otherwise H-covered Si(110), band of the antisymmetric B-H stretch of BH2 bonded to Si (one mode per cell) at the reacting site after the step BH3(g) → BH2* + H* (at two bonded surface atoms (bare Si and bare Si)), 1.3 nm² cell / rev-vdW-DF2 (remark: not checked against measurements; the product may have lower forms) / infrared intensity (per cell, field normal to the surface): 0.7 km/mol